First-principles data

DD-PBE0 gives chlorine interstitial (Cl_i) in a-In-Ga-Zn-O with In:Ga:Zn = 1:1:4 (form at this site for q = -1: chloride ion, bonds: Cl–Zn 2.38 Å and Cl–Zn 2.83 Å, EC − EF = 0 eV, reference: ½Cl₂) (remark: a learned potential made the glass; not checked against measurements; one site in one model) a formation energy (charge -1) of -1.90 eV.
rev-vdW-DF2 gives Ta(CH3C(CH2)(CH3)N) adsorbed on N-terminated ε-TaN(10-11) (remark: this method missed its lab check) a formation energy (against Ta(s), CH4(g), NH3(g) and H2(g)) of 1.89 eV.
HISS predicts that missing O atom near the interface of an Al₂O₃ film on GaN(0001) (a-Al₂O₃/GaN(0001̄) N-face, interface 2, 1.7 Å into the a-Al₂O₃, site bonded to 3 Al, EF = E_VBM(GaN), O₂ molecule reference) (remark: one site in one model; a lower structure may be missing; not checked against measurements) has a formation energy (charge +2) of 1.12 eV.
r2SCAN+rVV10//rev-vdW-DF2 predicts that Mo((CH3)3CN)(NH) adsorbed on Mo/N-terminated β-Mo2N(001) (remark: the same calculation in rev-vdW-DF2 missed its lab check; the program warned about an electronic state) has a formation energy (against Mo(s), CH4(g), NH3(g) and H2(g)) of 1.60 eV.
optB88-vdW//rev-vdW-DF2 gives SiH₃SiH₂ on Br-covered, Si-terminated TiSi₂(111) (C54 phase, Br coverage 8.8 nm⁻²) (surface cell area 1.36 nm²) (remark: the same calculation in rev-vdW-DF2 missed its lab check on clean surfaces; the surface itself rearranges; the layer rearranges into a higher form than its reference, and a lower one may exist; an adsorbed state may be short-lived; the layer has a lower arrangement that the search missed; the search may have missed a lower arrangement of the layer; may include a further rebuilding of the surface; the layer is metastable) a formation energy (against SiH4(g) and H2(g)) of 0.42 eV and a change in adsorption energy from the clean surface (positive if weaker) of 0.90 eV.
r²SCAN predicts that interstitial O in amorphous In-Ga-Zn oxide (In:Ga:Zn = 3:2:1) (at a site where it rests at charge 0 as a peroxide ion, with O bonded to In at 2.13 Å, In at 2.27 Å, and O bonded to In at 2.23 Å, In at 2.25 Å, In at 2.34 Å, Fermi level at the conduction band minimum, against ½O2) (remark: a learned potential made the glass; not checked against measurements, and a related check on crystals missed; one site in one model) has a formation energy (charge 0) of 0.98 eV and a formation energy (charge -2) of -0.69 eV.
optB88-vdW//rev-vdW-DF2 predicts that Ni(iPr-dad) adsorbed on Ni(111) (iPr-dad: 1,4-diisopropyl-1,4-diazabutadiene) (remark: the same calculation in rev-vdW-DF2 missed its lab check) has a formation energy (against Ni(s), CH4(g), NH3(g) and H2(g)) of 6.18 eV.
optB88-vdW//rev-vdW-DF2 gives chain-C6 adsorbed on Al/Rh-terminated RhAl(110) (chain-C6: a chain of bare carbon atoms) (remark: the same calculation in rev-vdW-DF2 missed its lab check) a formation energy (against CH4(g) and H2(g)) of 11.35 eV.
HSE06 (relaxed in HSE06) predicts that an interstitial O₂ molecule in amorphous In-Ga-Zn oxide (In:Ga:Zn = 3:1:1) (cavity-adjacent site, triplet η¹-O₂ when q = 0, terminal O not metal-coordinated, bound O at r(In–O) = 2.61 Å, EC − EF = 0, relative to O₂(g)) (remark: a learned potential made the glass; not checked against measurements, and a related check on crystals missed; without dispersion; one site in one model) has a formation energy (charge 0) of 1.25 eV, a formation energy (charge -1) of 0.84 eV and a formation energy (charge -2) of 0.95 eV.
rev-vdW-DF2 predicts that CH₂ surface species on an Al₃Ti(110) slab with aluminum termination (remark: this method missed its lab check) has a formation energy (against CH4(g) and H2(g)) of 0.82 eV.
rev-vdW-DF2 gives Mo(cyclo[C(CH2)CHCHCHCHCH]) adsorbed on Mo(110) (remark: this method missed its lab check) a formation energy (against Mo(s), CH4(g) and H2(g)) of 5.40 eV.
DD-PBE0 gives interstitial H in non-crystalline In-Ga oxide of metal ratio In:Ga = 1:1 (mean across sites, EF at CBM, reservoir ½H₂) (remark: a learned potential made the glass; not checked against measurements; some of its traps are shallow in r2SCAN, and may ionise in a larger cell) a formation energy (charge -1) of 0.36 eV.
HSE predicts that amorphous indium zinc oxide (2:1 In:Zn) with one O replaced by F (O site, host d(O–In) = 2.07, 2.15, 2.23, 2.52 Å, EF = E_CBM, μ = ½E(F₂) and ½E(O₂)) (remark: a learned potential made the glass; not checked against measurements; one site in one model; the ion has left its site, so it's more like an interstitial near a neutral vacancy) has a formation energy (charge -1) of 0.60 eV.
DD-PBE0 predicts that F on O's site in amorphous In-Ga oxide (In:Ga = 2:1) (at an O site originally bonded to Ga at 1.92 Å, Ga at 1.94 Å, In at 2.06 Å, Fermi level at the conduction band minimum, against ½F2 and ½O2) (remark: a learned potential made the glass; not checked against measurements; one site in one model; includes a lasting rearrangement of the glass) has a formation energy (charge +1) of -1.43 eV.
r²SCAN gives one F atom replacing one O atom in a-InGaZnO₄ cooled at a rate of 3 K ps⁻¹ (O site originally coordinated by Ga (1.85 Å) and three Zn (2.03, 2.07, 2.09 Å), EF at the CBM, referenced to ½F₂ and ½O₂) (remark: a learned potential made the glass; not checked against measurements; one site in one model) a formation energy (charge +1) of -0.97 eV and a formation energy (charge -1) of 1.11 eV.
RPBE//rev-vdW-DF2 gives C atom adsorbed on Ir(111) at an O precoverage of 3.9 nm⁻² (surface cell area 1.03 nm²) (remark: the same calculation in rev-vdW-DF2 missed its lab check on clean surfaces) a formation energy (against CH4(g) and H2(g)) of 2.10 eV and a change in adsorption energy from the clean surface (positive if weaker) of 0.36 eV.
HISS gives interstitial F in non-crystalline In-Ga oxide of metal ratio In:Ga = 3:1 (fluoride site at q = -1, F–In bond lengths 2.05 and 2.18 Å, Fermi level at the CBM, referenced to ½F₂) (remark: a learned potential made the glass; not checked against measurements; one site in one model) a formation energy (charge -1) of -3.69 eV.
optB88-vdW//rev-vdW-DF2 gives atomic Si adsorbed on Ru/Si-terminated CsCl-type RuSi(110) (remark: the same calculation in rev-vdW-DF2 missed its lab check) a formation energy (against SiH4(g) and H2(g)) of 0.05 eV.
HSE gives O vacancy near the amorphous HfO₂/amorphous InGa₃Zn₂O₈ interface (layer: amorphous HfO₂, distance from interface 1: 4.4 Å, bonded atoms: 3 Hf, Fermi level: VBM of a-InGa₃Zn₂O₈, reference: O₂ molecules) (remark: one site in one model; not checked against measurements) a formation energy (charge +1) of 1.98 eV and a formation energy (charge 0) of 6.48 eV.
HISS gives Cl on O's site in amorphous In-Zn oxide (In:Zn = 1:2) (at an O site originally bonded to Zn at 2.02 Å, In at 2.09 Å, In at 2.13 Å, Zn at 2.22 Å, Fermi level at the conduction band minimum, against ½Cl2 and ½O2) (remark: a learned potential made the glass; not checked against measurements; one site in one model; may include the glass's own relaxation) a formation energy (charge +1) of 1.95 eV.
r2SCAN+rVV10//rev-vdW-DF2 gives CH₂NH₂ surface species on a Mo₃Si(110) slab with silicon termination (remark: the same calculation in rev-vdW-DF2 missed its lab check) a formation energy (against CH4(g), NH3(g) and H2(g)) of 0.32 eV.
RPBE gives the Ru vacancy on hcp Ru(10-10) (ideal cut, lowest-energy termination) (remark: not checked against measurements) a formation energy (against the bulk) of 0.98 eV.
r2SCAN+rVV10//rev-vdW-DF2 gives Al(CH₃)F on the (211) surface of rhodium (remark: the same calculation in rev-vdW-DF2 missed its lab check; some starts fell apart, so it may be short-lived; the slab's lower magnetic state isn't used) a formation energy (against Al(s), CH4(g), HF(g) and H2(g)) of -3.05 eV.
optB88-vdW//rev-vdW-DF2 predicts that the cyclic fragment cyclo[CH₂CH₂CH₂CH₂CH] on Ni-terminated δ-Ni₂Si(100), indexed with b < a < c (remark: the same calculation in rev-vdW-DF2 missed its lab check) has a formation energy (against CH4(g) and H2(g)) of 3.36 eV.
HSE predicts that interstitial O in non-crystalline Ga-Zn oxide of metal ratio Ga:Zn = 1:1 (at a site where it rests at charge 0 as a peroxide ion, with O bonded to Zn at 1.99 Å, Ga at 2.01 Å, and O bonded to Ga at 1.89 Å, Fermi level at the conduction band minimum, against ½O2) (remark: a learned potential made the glass; not checked against measurements, and a related check on crystals missed; one site in one model; includes a lasting rearrangement of the glass) has a formation energy (charge -2) of -1.67 eV.
optB88-vdW//rev-vdW-DF2 gives atomic Cu adsorbed on Al-terminated θ-CuAl2(001) precovered with 9.6 Cl per nm² (1.46 nm² cell) (remark: the same calculation in rev-vdW-DF2 missed its lab check on clean surfaces; the surface itself rearranges; the layer rearranges into a lower form than its reference; an adsorbed atom has sunk below the surface; an adsorbed state may be short-lived; may include a further rebuilding of the surface) a formation energy (against Cu(s)) of -0.18 eV and a change in adsorption energy from the clean surface (positive if weaker) of -0.55 eV.
RPBE//rev-vdW-DF2 predicts that cyclo[CCCH2CHCCCHCH] adsorbed on Al/Ir-terminated IrAl(110) (remark: the same calculation in rev-vdW-DF2 missed its lab check) has a formation energy (against CH4(g) and H2(g)) of 12.11 eV.
optB88-vdW//rev-vdW-DF2 gives TaBr surface species on a TaSi₂(101̄2) slab with silicon termination (remark: the same calculation in rev-vdW-DF2 missed its lab check) a formation energy (against Ta(s), HBr(g) and H2(g)) of -1.77 eV.
HSE06 (relaxed in HSE06) predicts that two H trapped at one O vacancy in amorphous In₂O₃ (mean over sites, EF = E_CBM, vs. ½O₂ and ½H₂) (remark: a learned potential made the glass; not checked against measurements) has a formation energy (charge +2) of 1.52 eV and a formation energy (charge 0) of 3.87 eV.
HISS gives N occupying the oxygen site in amorphous 4:2:3 In-Ga-Zn oxide (O site with bond lengths of 1.89, 1.92 Å (O–Ga) and 2.29, 2.30 Å (O–In) before defect formation, εF at the CBM, μ = ½E(N₂) and ½E(O₂)) (remark: a learned potential made the glass; not checked against measurements, and a related check on crystals missed; a single hole may be bound too weakly; one site in one model) a formation energy (charge 0) of 4.65 eV.
DD-PBE0 gives fluorine interstitial (F_i) in a-In-Ga-Zn-O with In:Ga:Zn = 1:2:1 (at a site where it rests at charge -1 as a fluoride ion, with F bonded to Ga at 1.97 Å, Zn at 2.11 Å, In at 2.45 Å, Fermi level at the conduction band minimum, against ½F2) (remark: a learned potential made the glass; not checked against measurements; one site in one model) a formation energy (charge -1) of -3.43 eV.
rev-vdW-DF2 gives Al/Sc-terminated Al₃Sc(111) with adsorbed CH₃C(CH)CH₂ (remark: this method missed its lab check) a formation energy (against CH4(g) and H2(g)) of 3.08 eV.